{"compound": "HgMg3S2Se2", "space_group": "P3m1, #156", "method": "PBE", "hole mass (harmonic mean over directions) [m_e]": 0.423}
{"compound": "CdMg4O6Zn", "space_group": "Pm, #6", "system": "(001)-plane biaxial strain: +0.5%", "method": "r²SCAN", "remark": "doubtful", "hole mass (harmonic mean over directions) [m_e]": 1.873}
{"compound": "O6SnSr2Zr", "space_group": "P4/m, #83", "system": "(001)-plane biaxial strain: +2%", "method": "PBEsol", "hole mass (harmonic mean over directions) [m_e]": 1.178, "energy relative to the unstrained cell [meV/atom]": 9.234, "mean in-plane stress, positive in tension [GPa]": 5.498}
{"compound": "B4N3P", "space_group": "Amm2, #38", "method": "vdW-DF-cx", "hole mass (harmonic mean over directions) [m_e]": 0.291}
{"compound": "In2GaBAs4", "space_group": "I-4", "system": "-2% biaxial strain in the (100) plane", "method": "PBEsol", "hole mass (harmonic mean over directions) [m_e]": 0.085, "energy relative to the unstrained cell [meV/atom]": 7.003, "mean in-plane stress, positive in tension [GPa]": -2.465}
{"compound": "GeMg2O6Ti", "space_group": "R3, #146", "system": "(10-10) plane strained biaxially by -2.4%, remaining dimensions unchanged", "method": "PBE+U", "remark": "doubtful", "hole mass (harmonic mean over directions) [m_e]": 1.706}
{"compound": "CdO8W2Zn", "space_group": "P2, #3", "method": "LDA", "remark": "doubtful", "hole mass (harmonic mean over directions) [m_e]": 1.198}
{"compound": "AlPSe4", "space_group": "I222, #23", "method": "r²SCAN", "hole mass (harmonic mean over directions) [m_e]": 1.343}
{"compound": "Zn4S3Se", "space_group": "Pm", "system": "+0.75% uniaxial strain along [001]", "method": "r²SCAN", "hole mass (harmonic mean over directions) [m_e]": 0.442, "energy relative to the unstrained cell [meV/atom]": 0.290, "uniaxial stress, positive in tension [GPa]": 0.674}
{"compound": "Cs4ZnHgCl8", "space_group": "Pm", "method": "vdW-DF-cx", "remark": "doubtful", "hole mass (harmonic mean over directions) [m_e]": 1.164}
{"compound": "manganese(II) iodide (MnI2)", "space_group": "C2/m, #12", "system": "+3.6% strain along the [010] axis, no transverse cell relaxation", "method": "rev-vdW-DF2", "remark": "doubtful", "hole mass (harmonic mean over directions) [m_e]": 0.734}
{"compound": "24R-silicon carbide", "system": "(0001)-plane biaxial strain: +3%", "method": "vdW-DF", "hole mass (harmonic mean over directions) [m_e]": 0.537, "experiment": "unstrained SiC (α, P63mc): hole mass 1 m_e (weighted average)"}
{"compound": "Cd2I3Cl", "space_group": "R-3m", "system": "+1.6% biaxial strain in the (0001) plane", "method": "vdW-DF-cx", "remark": "doubtful", "hole mass (harmonic mean over directions) [m_e]": 0.683}
{"compound": "Al4SSe3", "space_group": "Cm, #8", "system": "using the Ga4Se3S cell parameters", "method": "LDA", "hole mass (harmonic mean over directions) [m_e]": 0.379}
{"compound": "BaMgO6Ti2", "space_group": "Pmm2, #25", "method": "PBEsol", "remark": "doubtful", "hole mass (harmonic mean over directions) [m_e]": 1.570}
{"compound": "rosiaite-type nickel antimonate", "space_group": "P-31m, #162", "method": "WC", "remark": "doubtful", "hole mass (harmonic mean over directions) [m_e]": 3.885}